Crystal & System & Theory & Remark & Result \\
\hline
clean Ru(0001) surface & reaction Ru(EtCp)(NC4H4) → C11H12NRu* + H* (by C-H scission; Ru(EtCp)(NC4H4) = (ethylcyclopentadienyl)(pyrrolyl)ruthenium) at a full inhibitor layer of butanethiol (bound by BuSH → C4H9S* + ½ H2; 5.7 per nm²), simulation cell cross-section 1.57 nm² & rev-vdW-DF2//r²SCAN+rVV10 & not checked against measurements; from a constrained structure, not a true saddle; the inhibitors move aside, over an unknown barrier & E_TS relative to the separated reactants 5.32 eV; reaction barrier from the adsorbed state 5.76 eV; change in transition-state energy on inhibition, inhibited minus uninhibited, most favourable site on each surface 8.39 eV \\
amorphous SiO2 with 4.1 OH per 100 Å² of surface & reaction O-H* + AlMe2(OiPr) → O-AlMe(OiPr)* + CH4 (AlMe2(OiPr) = isopropoxodimethylaluminium), simulation cell cross-section 1.45 nm² & HSE06-D3(BJ)//r²SCAN+rVV10 & r2SCAN+rVV10 missed its lab check on barriers; one patch of a glass that a learned potential made; the slab has a lower form & E_TS relative to the separated reactants -1.12 eV \\
amorphous HfO2 with 6.7 OH per 100 Å² of surface & reaction O-H* + Hf(NEtMe)4 → O-Hf(NEtMe)3* + HNEtMe (Hf(NEtMe)4 = tetrakis(ethylmethylamido)hafnium) at a full inhibitor layer of aniline (bound by aniline + OH* → C6H6N* + H2O; 4.2 per nm²), less one molecule per cell,, simulation cell cross-section 1.19 nm² & HSE06-D3(BJ)//r²SCAN+rVV10 & not checked against measurements; a surface atom is drawn up, over an unknown barrier; an unconfirmed saddle; one patch of a glass that a learned potential made & E_TS relative to the separated reactants 0.29 eV; change in transition-state energy on inhibition, inhibited minus uninhibited, most favourable site on each surface 2.48 eV \\
clean Mo(110) surface & reaction [CH2O]* + HfCl4 → Cl* + [CH2O]HfCl3* at a full inhibitor layer of trimethoxy(propyl)silane (bound by Si(nPr)(OMe)3 → SiC5H13O2* + CH2O* + ½ H2; 2.0 per nm²), simulation cell cross-section 1.54 nm² & rev-vdW-DF2//r²SCAN+rVV10 & not checked against measurements & E_TS relative to the separated reactants 0.48 eV; reaction barrier from the adsorbed state 0.91 eV; reaction energy to the adsorbed products, relative to the separated reactants -0.65 eV \\
borophosphosilicate glass with three B and two P to 14 Si (modelled as Si28B6P4O75) & reaction B-O + HF → B-F + H-O of one molecule with one B-O bond, at one 1.35 Å bond picked for a low product, with the attacked B bonded to 3 O, and the leaving O to 1 B and 1 Si at an angle of 134° to the bond & PBE0-D3(BJ) on r²SCAN+rVV10 geometries & barely checked against measurements; the glass is a bond-switching model; probably about 0.2 eV too low, to judge by coupled cluster on molecules; the attacked bond doesn't fully break & transition-state energy relative to the gas-phase molecule and pristine glass 0.84 eV; E_a (from the molecule's lowest state next to the bond) 1.19 eV \\
bare Cu(111) & reaction RuO4 → RuO3* + O* at a full inhibitor layer of hexafluoroacetylacetone (enol) (bound by Hhfac → C5HO2F6* + ½ H2; 2.7 per nm²), less one molecule per cell,, 1.48 nm² cell & r²SCAN+rVV10 & not checked against measurements; an unconfirmed saddle; the inhibitors move aside, over an unknown barrier & E_TS relative to the separated reactants -3.07 eV; reaction barrier from the adsorbed state 0.69 eV; change in transition-state energy on inhibition, inhibited minus uninhibited, most favourable site on each surface -0.26 eV \\
amorphous Al2O3 with 7.2 OH per 100 Å² of surface & reaction O-[C3H9Si]* + Mo(NtBu)2(NMe2)2 → O-Mo(NtBu)2(NMe2)* + [C3H9Si]NMe2 (Mo(NtBu)2(NMe2)2 = bis(tert-butylimido)bis(dimethylamido)molybdenum) at a full inhibitor layer of (dimethylamino)trimethylsilane (bound by SiMe3(NMe2) + H* → SiC3H9* + C2H7N; 2.7 per nm²), simulation cell cross-section 1.11 nm² & optB88-vdW//r²SCAN+rVV10 & not checked against measurements; one patch of a glass that a learned potential made; the slab has a lower form & E_TS relative to the separated reactants 1.04 eV; reaction energy to the adsorbed products, relative to the separated reactants 0.16 eV; reaction energy from the separated reactants to the separated products 0.69 eV \\
TiN(111), with a full layer of O in the places of the next N, and H on one O in three, carrying the product of O-H* + RuO4 → O* and (RuO4·H)* & reaction RuO3(OH)* + H2 → RuHO3* + H2O, 0.93 nm² cell & optB88-vdW//r²SCAN+rVV10 & not checked against measurements; a higher saddle may lie on the way; the reference surface relaxed to a lower form & E_TS relative to the separated reactants 0.23 eV \\
bare W(110) & reaction Ru(EtCp)2 → C14H17Ru* + H* (by C-H scission; Ru(EtCp)2 = bis(ethylcyclopentadienyl)ruthenium) at a full inhibitor layer of trimethoxy(propyl)silane (bound by Si(nPr)(OMe)3 → SiC5H13O2* + CH2O* + ½ H2; 2.0 per nm²), less one molecule per cell,, 1.48 nm² cell & rev-vdW-DF2//r²SCAN+rVV10 & not checked against measurements; the reference layer relaxed to a lower form & E_TS relative to the separated reactants -1.24 eV; reaction barrier from the adsorbed state 0.30 eV; change in transition-state energy on inhibition, inhibited minus uninhibited, most favourable site on each surface 2.22 eV; reaction energy to the adsorbed products, relative to the separated reactants -2.19 eV \\
Cu2O(100) model of the Cu native oxide, with 5.6 bridging OH sites per nm² & reaction Ru(EtCp)2 → C14H17Ru* + H* (by C-H scission, and then H2O leaves to the gas; Ru(EtCp)2 = bis(ethylcyclopentadienyl)ruthenium) at a full inhibitor layer of (dimethylamino)trimethylsilane (bound by SiMe3(NMe2) + H* → SiC3H9* + C2H7N; 2.8 per nm²), simulation cell cross-section 1.43 nm² & optB88-vdW//r²SCAN+rVV10 & not checked against measurements; a higher saddle may lie on the way; a surface atom is drawn up, over an unknown barrier; an unconfirmed saddle & E_TS relative to the separated reactants 2.16 eV; reaction barrier from the adsorbed state 3.07 eV; change in transition-state energy on inhibition, inhibited minus uninhibited, most favourable site on each surface 1.68 eV \\
amorphous Ta2O5 with 4.7 OH per 100 Å² of surface & reaction Hf(NMe2)4 → HfC8H24N4(H2)* (in which the surface's O-H bond parts, with what it took from the surface in brackets; Hf(NMe2)4 = tetrakis(dimethylamido)hafnium) at a full inhibitor layer of bis(dimethylamino)dimethylsilane (bound by SiMe2(NMe2)2 + H* → SiC4H12N* + C2H7N; 3.1 per nm²), less one molecule per cell,, simulation cell cross-section 1.27 nm² & HSE06-D3(BJ)//r²SCAN+rVV10 & not checked against measurements; a lower path may exist; from a constrained structure, not a true saddle; one patch of a glass that a learned potential made; the slab has a lower form & E_TS relative to the separated reactants -0.20 eV; reaction barrier from the adsorbed state 0.76 eV \\
amorphous TiO2 with 4.1 OH per 100 Å² of surface & reaction O-H* + Hf(NMe2)4 → O-Hf(NMe2)3* + HNMe2 (Hf(NMe2)4 = tetrakis(dimethylamido)hafnium) at a full inhibitor layer of butanethiol (bound by BuSH + OH* → C4H9S* + H2O; 2.7 per nm²), less one molecule per cell,, simulation cell cross-section 1.46 nm² & r²SCAN+rVV10 & not checked against measurements; from a constrained structure, not a true saddle; one patch of a glass that a learned potential made; the true top may be higher & E_TS relative to the separated reactants -1.55 eV; reaction barrier from the adsorbed state 0.38 eV; change in transition-state energy on inhibition, inhibited minus uninhibited, most favourable site on each surface 0.64 eV \\
amorphous SrTiO3 & reaction Sr-O + H2O → Sr-OH + H-O of one molecule with one Sr-O bond, at one 2.76 Å bond picked for a low transition state, with the attacked Sr bonded to 7 O, and the leaving O to 2 Ti and 2 Sr at angles of 93°, 95° and 135° to the bond & r²SCAN on r²SCAN+rVV10 geometries & barely checked against measurements; a learned potential made the glass; other bonds change too; probably about 0.2 eV too low, to judge by coupled cluster on molecules; the search is unsure in glasses with a metal; the attacked bond doesn't fully break & transition-state energy relative to the gas-phase molecule and pristine glass -0.49 eV; E_a (from the molecule's lowest state next to the bond) 0.24 eV \\
amorphous Si3N4 with surface densities of 4.3 NH2 and 4.3 NH per nm² & reaction N-H* + Hf(MeCp)2Me2 → N-Hf(MeCp)2Me* + CH4 (Hf(MeCp)2Me2 = dimethylbis(methylcyclopentadienyl)hafnium) at a full inhibitor layer of acetylacetone (enol) (bound by Hacac + NH2* → C5H7O2* + NH3; 3.4 per nm²), simulation cell cross-section 1.16 nm² & HSE06-D3(BJ)//r²SCAN+rVV10 & not checked against measurements; from a constrained structure, not a true saddle; its edge-sharing tetrahedra may be unusually reactive; one patch of a glass that a learned potential made; the slab has a lower form & E_TS relative to the separated reactants 7.85 eV; reaction barrier from the adsorbed state 8.64 eV; change in transition-state energy on inhibition, inhibited minus uninhibited, most favourable site on each surface 7.87 eV \\
amorphous GeS2 & reaction S-S + HF → S-F + H-S of one molecule with one S-S bond, at one 2.05 Å bond picked as typical, with the attacked S bonded to 1 S and 1 Ge, and the leaving S to 2 S at an angle of 107° to the bond & PBE0-D3(BJ) on r²SCAN+rVV10 geometries & barely checked against measurements; a learned potential made the glass; other bonds change too; probably about 0.2 eV too low, to judge by coupled cluster on molecules; the highest of 2 saddles; a higher saddle may lie on the way & transition-state energy relative to the gas-phase molecule and pristine glass 2.61 eV; E_a (from the molecule's lowest state next to the bond) 2.90 eV \\
Hf2Si2O5N2 glass & reaction Hf-N + NH3 → Hf-NH2 + H-N of one molecule with one Hf-N bond, at a typical Hf–N linkage of 2.33 Å, target Hf bonded to 6 O and 1 N, leaving N to 1 Si and 3 Hf, with Hf–N–X angles of 90°, 101° and 114° & r²SCAN+rVV10 & barely checked against measurements; a learned potential made the glass; other bonds change too; probably about 0.2 eV too low, to judge by coupled cluster on molecules; the search is unsure in glasses with a metal; includes a lasting rearrangement of the glass & transition-state energy relative to the gas-phase molecule and pristine glass 1.85 eV \\